First-principles data

Formula, Symmetry, System, Theory, Remark, Surface energy per unit area [J/m2]
HgO2Zn(11-20), "R-3m, no. 166", 8.0 Å thin film, LDA, doubtful: it includes the strain energy of another functional's geometry, 0.68
F2O4Pb2Se(110), "C2/c, no. 15", 8.7 Å thin film, r2SCAN, -, 0.29
BrCl2Cs3(11-20), "P-3m1, no. 164", 12.4 Å thin film, SCAN, doubtful: it includes the strain energy of another functional's geometry, 0.21
NiPt2Y3(110), "P4/mmm, no. 123", 12.1 Å thin film, PBEsol, -, 1.16
Sr2PtNiO6, R-3, "(11-20) surface, 8.3 Å film", PBEsol, -, 1.10
SrCa2Ir, Cmcm, "(001) surface, 18.4 Å film", r2SCAN+SOC, doubtful: it includes the strain energy of another functional's geometry, 0.49
Ga2PdRu(110), "Fm-3m, no. 225", 8.5 Å thin film, LDA, doubtful: it includes the strain energy of another functional's geometry, 1.54
Ag4SbSn(101), "P4/mmm, no. 123", 13.6 Å thin film, PBEsol, -, 0.74